| compound | space group | system | theory | remark | result |
|---|---|---|---|---|---|
| Ag₃CaGa₂ | Cmmm, no. 65 | (001) plane strained biaxially by +2% | r²SCAN-L | doubtful | strain energy 5.559 meV/atom |
| Cl₆Cs₂Zr | P3̄m1, no. 164 | ε = +1.5% along [11̄00], all other strain components zero | vdW-DF-cx | - | strain energy 0.344 meV/atom; uniaxial normal stress (compression negative) 0.450 GPa |
| AlN | - | (112̄0) plane strained biaxially by -2.25% | MEAM (force field) | - | strain energy 6.125 meV/atom; average in-plane stress (σxx + σyy)/2 (tensile > 0) -3.683 GPa |
| wurtzite SeZn | - | sheared by +3.6% between the [112̄0] and [11̄00] axes | PBEsol | - | strain energy 2.475 meV/atom; shearing stress 0.983 GPa |
| O₉SnSr₃Ti₂ | P3̄m1, no. 164 | -2.4% uniaxial strain parallel to [112̄0] | rigid-ion Morse (force field) | - | strain energy 5.792 meV/atom; uniaxial normal stress (compression negative) -6.262 GPa |
| NaO₆Pb₂Sc | R3, no. 146 | +1% (101̄0) biaxial strain, out-of-plane dimension fixed | MACE-MPA-0 (machine-learned potential) | - | strain energy 1.766 meV/atom; average in-plane stress (σxx + σyy)/2 (tensile > 0) 1.981 GPa |
| N₂SiZn | P3m1, no. 156 | -0.75% uniaxial strain parallel to [112̄0] | MACE-MPA-0 (machine-learned potential) | - | strain energy 0.472 meV/atom; uniaxial normal stress (compression negative) -1.870 GPa |
| CdMgPd₃Si | R3m, no. 160 | +1.6% uniaxial strain parallel to [11̄00] | MACE-MPA-0 (machine-learned potential) | - | strain energy 1.672 meV/atom; uniaxial normal stress (compression negative) 2.016 GPa |
| GaInO₃ | R3c, no. 161 | +1.5% (0001) biaxial strain, out-of-plane dimension fixed | PBEsol | - | strain energy 7.195 meV/atom; average in-plane stress (σxx + σyy)/2 (tensile > 0) 6.736 GPa |
| MgAgAs-type GePtTi | - | ε = +1.5% along [110], all other strain components zero | WC | - | strain energy 2.707 meV/atom; uniaxial normal stress (compression negative) 3.837 GPa |
| bronze-phase O₂Ti | - | -0.5% uniaxial strain parallel to [010] | PET-MAD-S 1.6 (machine-learned potential) | - | strain energy 0.208 meV/atom; uniaxial normal stress (compression negative) -1.138 GPa |
| Mg2CdZn3Te6 | P3m1 | +2.4% biaxial strain in the (0001) plane | r²SCAN | - | strain energy 8.878 meV/atom; average in-plane stress (σxx + σyy)/2 (tensile > 0) 1.831 GPa |